{"formula": "Na2PdC2", "sg": "P-3m1", "xc": "vdW-DF-cx", "formation energy per atom [eV/atom]": 0.07}
{"formula": "In3Te4", "sg": "#166", "xc": "r²SCAN+rVV10", "formation energy per atom [eV/atom]": -0.40}
{"formula": "Cs3Lu2Ge3TaTeO16", "sg": "Cm", "xc": "r²SCANh", "formation energy per atom [eV/atom]": -2.38}
{"formula": "Pb3Sb4O9", "sg": "R3", "xc": "HSE06 hybrid DFT", "formation energy per atom [eV/atom]": -1.16}